HSE06 predicts that the (210) surface of Pb3SnTe4 [Pm-3m] (ending in Pb2Te2 over PbSnTe2, from the bulk band edges) has an ionization potential of 4.00 eV.
r²SCAN predicts that a tetragonal MgRu2Ga2(210) slab [P4/mbm] (Ga termination above Ga and Ru) has a work function of 4.30 eV.